First-principles data

| formula | space group | case | method | surface energy σ [J m⁻²] |
|---|---|---|---|---|
| chalcopyrite CuInSe2 | I-42d | (111) surface | r²SCAN | 0.52 |
| AuSi | Cmcm, orthorhombic | (100) slab | r²SCAN | 0.73 |
| VMo2O6 | P4_2/mnm, tetragonal | (110) slab | r²SCAN | 0.92 |
| delafossite silver indium oxide | - | (01-12) slab | r²SCAN | 0.78 |
| Nb8Ru | I4/mmm, tetragonal | (101) slab | r²SCAN | 2.62 |
| CdZn3Au2Ga2S8 | P1, triclinic | (001) slab | r²SCAN | 0.33 |
| double perovskite strontium zinc tungstate | P2_1/c, monoclinic | (011) slab | r²SCAN | 1.08 |
| Hg5Te4S | P3m1 | (11-20) surface | r2SCAN+rVV10 | 0.19 |